First-principles data

SiH3Cl adsorbed on Ni/Si-terminated NiSi(111) precovered with 1.9 (Cp) per nm², 1.54 nm² cell | r2SCAN+rVV10//rev-vdW-DF2 (remark: the same calculation in rev-vdW-DF2 missed its lab check on clean surfaces; an adsorbed state may be short-lived) | adsorption energy, with more negative values meaning stronger binding -0.45 eV
a single Mo adatom on one layer of pseudomorphic Ru on Mo(110) | r2SCAN+rVV10 (remark: this method missed its lab check on metal adatoms; the added element's arrangement is assumed) | adsorption energy relative to the free atom (negative = bound) -5.110 eV
isolated neutral Ne–Xe atom pair, positive sign corresponds to δ+ on Xe, lowest electronic state obtained | scalar-relativistic r2SCAN | dipole moment at a separation of 0.5 Å -0.14 D | dipole moment at a separation of 0.6 Å 4.11 D | dipole moment at a separation of 0.7 Å 4.67 D | dipole moment at a separation of 0.8 Å 2.24 D | dipole moment at a separation of 0.9 Å 0.30 D | dipole moment at a separation of 1 Å -0.82 D
AlTa4C3 (space group P63/mmc, #194), r2SCAN-relaxed structure | PBEsol + Boltzmann transport with a constant mean free path (remark: the same calculation in r2SCAN missed its lab check) | ordinary low-field Hall coefficient RH for B ∥ a at 295 K (negative for electrons) -9.94 ×10⁻¹⁰ m³/C | low-field ordinary RH (295 K, H ∥ c) 0.040 ×10⁻¹⁰ m³/C | ordinary RH at 295 K (low-field limit, directional average, negative if electron-like) -6.61 ×10⁻¹⁰ m³/C
gas-phase reaction Mo(OiPr)6 + H2O → Mo(OH)(OiPr)5 + iPrOH | PBE0-D3(BJ) (remark: not checked against measurements; the barrier from the reactants' complex may be much higher) | single-step enthalpy barrier at 298 K from separated reactants 70.4 kJ mol⁻¹ | entropy of the transition state relative to the separated reactants at 298 K and 1 bar, single step -190 J/(mol K)
reaction SiHBr3(g) + e⁻ → SiHBr2⁺(g) + Br⁻(g) + e⁻ | B2GP-PLYP-D3(BJ)//ωB97X-D3(BJ) (remark: not checked against measurements) | thermochemical onset at 0 K 8.18 eV
gas-phase dissociative ionization e⁻ + Ru(EtCp)Me → RuMe⁺ + EtCp + 2 e⁻ | ωB97M-V//ωB97X-D3(BJ) (remark: not checked against measurements; a ground state's spin is unsure) | thermochemical onset at 0 K 11.40 eV
wurtzite-type ZnO with beryllium substituted on 8.33% of the cation sites, (0001) film, 0% epitaxial strain, one Zn44Be4O48 SQS supercell | DFT-LDA (remark: not checked against measurements) | static dielectric tensor component ε11 = ε22 at constant strain (3 ∥ c) 9.05 | low-frequency dielectric constant for E ∥ c, clamped cell 9.81
bare amorphous Al2O3, reaction Al* + Ga(CH3)3(g) → [1 Ga in Al's place]* + Al(CH3)3(g) at a top Al atom (originally bonded to 3 O), 1.11 nm² cell | ωB97M-V//r2SCAN+rVV10 (remark: not checked against measurements; one patch of a glass that a learned potential made) | reaction energy of the conversion 2.19 eV
amorphous SiO2 with 4.1 OH/nm², reaction O-H* + Ru(cymene)(chd) → O-Ru(cymene)(chd·H)* (Ru(cymene)(chd) = (1,3-cyclohexadiene)(p-cymene)ruthenium) at a full inhibitor layer of bis(dimethylamino)dimethylsilane (bound by SiMe2(NMe2)2 + H* → SiC4H12N* + C2H7N; 2.1 per nm²), 1.45 nm² supercell | r2SCAN+rVV10 (remark: an unconfirmed saddle; one patch of a glass that a learned potential made; the slab has a lower form) | atoms-in-molecules (AIM) charge of the reacting O atom at the transition state -1.56 e | atoms-in-molecules (AIM) charge of the reacting H atom at the transition state 0.08 e | atoms-in-molecules (AIM) charge of the reacting Ru atom at the transition state 0.82 e | atoms-in-molecules (AIM) charge of the reacting C atom at the transition state 0.00 e
wurtzite GaN (space group P63mc), P on N's site next to P on N's site, charge +2, atom: N with 4 Ga at 1.91 to 1.99 Å, 3.6 Å from the defect | PBEsol ΔSCF on r2SCAN geometries (remark: such values missed their lab check) | EB(N 1s) − EB(N 1s, perfect crystal) 0.80 eV
beta-Si3N4, interstitial Au, charge 0, spin 1/2, about C3h symmetry, nucleus: N with 3 Si at 1.73 to 1.74 Å, 5.42 Å from the atom with the most spin, mean of 6 alike | r2SCAN on HSE06 geometries | e²Qq/h (¹⁴N) -2.31 MHz | spin density integrated over the atom's Voronoi cell 0.003 electrons
ScRhSi (space group Pnma), r2SCAN structure, axes b < a < c | HSE06 + Boltzmann transport with a constant mean free path (remark: the same calculation in r2SCAN missed its lab check; the mean Hall coefficient's sign depends on the scattering that is assumed) | ordinary low-field Hall coefficient RH for B ∥ a at 295 K (negative for electrons) 1.69 ×10⁻¹⁰ m³/C | initial slope dρ_H/dB of the ordinary Hall resistivity for B ∥ b at 295 K (negative if electron-like) -1.78 ×10⁻¹⁰ m³/C | low-field ordinary RH (295 K, H ∥ c) -8.60 ×10⁻¹⁰ m³/C | ordinary RH at 295 K (low-field limit, directional average, negative if electron-like) -2.89 ×10⁻¹⁰ m³/C
gas-phase reaction CuI → Cu + I | a collision-limit estimate on ωB97M(2)//PBE0-D3(BJ) (remark: not checked against measurements) | maximum possible log10 k∞ at 200 °C, k∞ in s⁻¹ -15.9 | maximum possible log10 k∞ at 300 °C, k∞ in s⁻¹ -10.6 | maximum possible log10 k∞ at 400 °C, k∞ in s⁻¹ -6.9
RuSi (space group Pm-3m, #221), V_Ru–S complex, S with 6 Si and 2 Ru neighbors | r2SCAN meta-GGA | lowest of the three local vibrational mode energies of S (host atoms fixed) 30 meV | second-lowest of the three local vibrational mode energies of S (host atoms fixed) 32 meV | energy of the highest of the three local vibrational modes of S in a frozen host lattice 40 meV
ferroelectric Pca2_1 HfO2(001) film sandwiched between Ir(111) electrodes under short-circuit conditions, MFM stack with abrupt interfaces, single-domain FE of 8 cation layers, FCC iridium strained to the FE lattice, P counted from nonpolar cubic fluorite | RPBE on r2SCAN+rVV10 geometries (remark: not checked against measurements; the electrode is strained by up to 6.4%) | out-of-plane electric field Ez inside the film (negative if antiparallel to P) 0.3 MV/cm
amorphous InGaZnO4 (a-InGaZnO4), O atom (bonded to 2 In and 1 Ga; 3.02 Å from the defect) at interstitial H (charge -1; as a hydroxyl; nearest metals Ga at 2.4 Å, Ga at 2.4 Å, Zn at 2.6 Å, Zn at 3.1 Å and Zn at 3.1 Å) | LAK on r2SCAN geometries (remark: such values missed their lab check; a learned potential made the glass; metals trap two of the electrons, and in HSE06 such forms are almost never as stable as charge +1; includes a lasting rearrangement of the glass) | ¹⁷O quadrupole coupling constant (C_Q) 4.94 MHz
amorphous In2O3 (a-In2O3), O atom (bonded to 4 In; 3.41 Å from the defect) at an O vacancy (charge +2; the missing O was bonded to 3 In; nearest metals In at 2.2 Å, In at 2.6 Å, In at 2.7 Å, In at 3.4 Å and In at 3.7 Å) | HSE06 on r2SCAN geometries (remark: such values missed their lab check; a learned potential made the glass; includes a lasting rearrangement of the glass) | ¹⁷O quadrupole coupling constant (C_Q) -2.02 MHz
beta-Ga2O3, pair made of a vacancy on the Ga sublattice and a substitutional Ge impurity at the Ga site, ground-state configuration along the migration path | HSE06 hybrid DFT (remark: not checked against measurements) | lowest principal elastic dipole moment at charge -2 and EF = Ev (positive sign: defect expands the lattice) -13.5 eV | second-largest principal value of the elastic dipole tensor Pij at q = -2 with the Fermi level at the valence band edge (positive sign for expansion) 4.8 eV | maximum eigenvalue of the elastic dipole tensor Pij for q = -2 and EF = E_VBM (positive = expansive) 6.8 eV
the gas-phase dissociative ionization e⁻ + IrCp(CO)(PF3) → IrCp(CO) + PF3⁺ + 2 e⁻ | ωB97M-V//ωB97X-D3(BJ) (remark: not checked against measurements; a ground state's spin is unsure) | thermochemical onset at 0 K 14.31 eV
the reaction C2H5* → CH3* + CH2* on Ir(111) | RPBE//rev-vdW-DF2 | activation energy (Ea) relative to the adsorbed reactant state 1.57 eV
aqueous-phase reaction [Ga(OH)3(NH2)]⁻ + H2O → [Ga(OH)4]⁻ + NH3, 1 molar in pure water, molecules treated as undissociated, explicit solvent omitted | ωB97M-V/SMD//B3LYP-D4 (remark: checked against only a few measurements) | reaction free energy at 25 °C -49.8 kJ mol⁻¹ | electronic reaction energy -41.8 kJ mol⁻¹
gas-phase dissociative electron attachment e⁻ + Rh(hfac)(cod) → Rh(cod) + hfac⁻, cod: 1,5-cyclooctadiene, hfac: hexafluoroacetylacetonato | ωB97M-V//ωB97X-D3(BJ) (remark: not checked against measurements) | thermochemical onset at 0 K 0.70 eV
the transition state of the gas-phase reaction HfCpCl3 + cyclo[NHSiH2NHSiH2] → Hf(cyclo[NSiH2NHSiH2])CpCl2 + HCl, singlet path; second reactant: a molecular model of a silazane ring of two Si; surface modeled: silicon nitride | ωB97X-D3(BJ) | bond-breaking Hf···Cl distance 3.42 Å | order of the breaking hafnium-chlorine bond from Mayer analysis 0.23 | bond-breaking H···N distance 1.33 Å | order of the breaking hydrogen-nitrogen bond from Mayer analysis 0.31 | Hf···N separation in the nascent bond 2.10 Å | MBO(Hf···N) for the bond being formed 0.79